Simulation summary

Ti at the [1-210](10-11) STGB in hcp Ru (tilt axis [1-210], boundary plane (10-11)), solute coverage of one atom per 0.66 nm² / r2SCAN (remark: this method missed its lab check) / energy change on moving the solute from a substitutional site in bulk Ru to the most stable segregation site: -0.25 eV